{"compound": "Cu₂Na₂S₄Zr(001) surface", "space_group": "C2/m", "system": "d_slab = 13.0 Å", "method": "HSE06 hybrid DFT", "γ_surf [J/m2]": 0.29}
{"compound": "HfZr3N2", "space_group": "Amm2", "system": "(010) surface, 3.8 Å film", "method": "HSE06 hybrid DFT", "remark": "doubtful: it includes the strain energy of another functional's geometry", "γ_surf [J/m2]": 2.21}
{"compound": "Ti5Ru4Cu", "space_group": "P4/m", "system": "(110) surface, 14.4 Å film", "method": "PET-MAD-S 1.6 (machine-learned potential)", "remark": "doubtful: the cells may differ in a second way, such as a distortion that only some of them made, so their differences needn't come from the stated change", "γ_surf [J/m2]": 2.99}
{"compound": "MoPt2SiGe2", "space_group": "Pmc21", "system": "(010) surface, 9.3 Å film", "method": "mBEEF", "remark": "doubtful: it includes the strain energy of another functional's geometry", "γ_surf [J/m2]": 2.43}
{"compound": "Cd2ZnS2Te", "space_group": "Imm2", "system": "(100) surface, 8.3 Å film", "method": "MACE-MPA-0 (machine-learned potential)", "γ_surf [J/m2]": 0.20}
{"compound": "In₂IrSr(001) surface", "space_group": "Cmcm", "system": "d_slab = 8.0 Å", "method": "GGA-PBEsol", "γ_surf [J/m2]": 0.98}
{"compound": "Ga₄Rh₅Ti(110) surface", "space_group": "P4/mmm", "system": "d_slab = 6.2 Å", "method": "HSE06 hybrid DFT", "remark": "doubtful: it includes the strain energy of another functional's geometry", "γ_surf [J/m2]": 1.67}
{"compound": "RhPd5", "space_group": "P4/mmm", "system": "(110) surface, 7.7 Å film", "method": "r2SCAN+SOC", "remark": "doubtful: it includes the strain energy of another functional's geometry", "γ_surf [J/m2]": 1.88}
{"compound": "HfPd₄Zn₅(101) surface", "space_group": "P4/mmm", "system": "d_slab = 6.0 Å", "method": "HSE06 hybrid DFT", "remark": "doubtful: it includes the strain energy of another functional's geometry", "γ_surf [J/m2]": 1.56}
{"compound": "AgAuInPd(100) surface", "space_group": "I4̄m2", "system": "d_slab = 10.4 Å", "method": "SevenNet-l3i5 (machine-learned potential)", "γ_surf [J/m2]": 0.84}
{"compound": "ordered Hf₀.₅Zr₀.₅Cu₃(112̄0) surface", "space_group": "R3̄", "system": "d_slab = 11.1 Å", "method": "GGA-PBEsol", "γ_surf [J/m2]": 1.94}
{"compound": "CrRh3", "space_group": "Pm-3m", "system": "(111) surface, 4.3 Å film", "method": "LDA (VWN)", "remark": "doubtful: it includes the strain energy of another functional's geometry", "γ_surf [J/m2]": 2.73}
{"compound": "Ir₄NiY₅(110) surface", "space_group": "P4/mmm", "system": "d_slab = 7.1 Å", "method": "GAM", "remark": "doubtful: it includes the strain energy of another functional's geometry", "γ_surf [J/m2]": 1.38}
{"compound": "Np2NSb", "space_group": "R-3m", "system": "(11-20) surface, 8.3 Å film", "method": "MACE-MPA-0 (machine-learned potential)", "γ_surf [J/m2]": 1.01}
{"compound": "CaPb(110) surface", "space_group": "P4/mmm", "system": "d_slab = 5.0 Å", "method": "HSE06 hybrid DFT", "remark": "doubtful: it includes the strain energy of another functional's geometry", "γ_surf [J/m2]": 0.47}
{"compound": "HfMgPtZn(110) surface", "space_group": "F4̄3m", "system": "d_slab = 4.5 Å", "method": "HSE06 hybrid DFT", "remark": "doubtful: it includes the strain energy of another functional's geometry", "γ_surf [J/m2]": 1.44}